TiAl3-type Pd3Tl (I4/mmm) was studied in PBEsol, where its logarithmically averaged phonon energy ħω_log including SOC equals 12.3 meV and its λ⟨ω²⟩ with SOC equals 26 meV².